Computed values

single N adatom on the Zn(0001) surface by r²SCAN+rVV10 → shortest adatom–Zn bond length at the saddle point of the hop with the lowest activation energy 1.84 Å, vertical distance above the clean surface's outermost atom at the saddle of the minimum-barrier hop 1.19 Å, Bader charge at the transition state of the lowest-barrier hop -1.35 e, magnitude of the adatom's Hirshfeld spin moment at the transition state of the lowest-barrier hop 0.00 μ_B